Computed values

[DFT (r2SCAN)] amorphous InGaZnO4 of low density (5.53 g/cm³), O atom (bonded to 1 In and 2 Zn; 3.65 Å from the defect) at an O vacancy holding one H (charge +1; as H on metal; the missing O was bonded to 2 In, 1 Ga and 1 Zn; nearest metals Ga at 1.8 Å, In at 2.2 Å, In at 2.6 Å, Zn at 3.6 Å and Zn at 3.7 Å) (remark: not checked against measurements; a learned potential made the glass; includes a lasting rearrangement of the glass; without the cell's charged background, about 0.2 eV higher per unit of positive charge; with the core hole its sign may differ): initial-state O 1s binding-energy shift (relative to its element's mean in the defect-free film) = -0.26 eV, initial-state O 1s binding-energy shift (relative to the same atom without the defect) = -0.31 eV